{"compound": "monoclinic zirconium oxide", "space_group": "P2_1/c", "system": "complex of the fluorine interstitial and a fluorine dopant on an oxygen site, charge +1, spin 1/2, on the O site with 3 Zr at a mean 2.09 Å, about C1 symmetry, nucleus: Zr with 7 O at 2.05 to 2.27 Å, 3.53 Å from the atom with the most spin", "method": "PBEsol on HSE06 geometries", "quadrupole coupling eQVzz/h of ⁹¹Zr [MHz]": -19.3, "net spin on the atom (in its Voronoi cell) [electrons]": -0.001}